{"compound": "ZnMgO2", "space_group": "R-3m", "system": "R-3m configuration, 50% heteroatomic pairs", "method": "MACE-MPA-0+D3(BJ) (machine-learned potential)", "energy relative to the R-3m order with 25% unlike pairs [meV/atom]": -3.953}
{"compound": "AlScN2", "space_group": "R-3m", "method": "r²SCAN", "energy relative to the R-3m order with 25% unlike pairs [meV/atom]": -4.693}